First-principles data

ZrVO4 (I4_1md) by r2SCAN+U → nearest neighbours (V–O) 1.89 Å, nearest neighbours (Zr–O) 2.06 Å
BaPdPtGe2 (I-4m2) by r²SCAN → nearest neighbours (Pd–Ge) 2.51 Å, nearest neighbours (Pt–Ge) 2.51 Å, nearest neighbours (Ba–Ge) 3.56 Å
Sc5MnIr6 (Immm) by r²SCAN → nearest neighbours (Sc–Ir) 2.71 Å, nearest neighbours (Mn–Ir) 2.75 Å
Rb3Pb2US6 (C2/m) by r2SCAN+rVV10 → nearest neighbours (U–S) 2.65 Å, nearest neighbours (Pb–S) 2.96 Å, nearest neighbours (Rb–S) 3.25 Å
Na2Mn2CrS6 (C2/m) by r²SCAN → nearest neighbours (Mn–S) 2.37 Å, nearest neighbours (Cr–S) 2.40 Å, nearest neighbours (Na–S) 2.83 Å
K3LuIr2O9 (P63/mmc) by r²SCAN → nearest neighbours (Ir–O) 1.87 Å, nearest neighbours (Lu–O) 2.17 Å, nearest neighbours (K–O) 2.87 Å
MnGaB (Cmmm) by r²SCAN → nearest neighbours (B–B) 1.73 Å, nearest neighbours (Mn–B) 2.18 Å, nearest neighbours (Ga–B) 2.39 Å
HoIr (Pm-3m) by r²SCAN → nearest neighbours (Ho–Ir) 2.93 Å
TiFeRuIr (F-43m) by r²SCAN → nearest neighbours (Fe–Ru) 2.63 Å, nearest neighbours (Ti–Ir) 2.63 Å, nearest neighbours (Ti–Ru) 2.63 Å
half-Heusler ScPdBi by r²SCAN → nearest neighbours (Pd–Bi) 2.80 Å, nearest neighbours (Sc–Pd) 2.80 Å
TiNb2Mn (I4/mmm) by r²SCAN → nearest neighbours (Ti–Mn) 2.59 Å, nearest neighbours (Nb–Mn) 2.64 Å, nearest neighbours (Nb–Nb) 2.85 Å
CuNb2Te4 (C2/m) by r²SCAN → nearest neighbours (Cu–Te) 2.61 Å, nearest neighbours (Nb–Te) 2.76 Å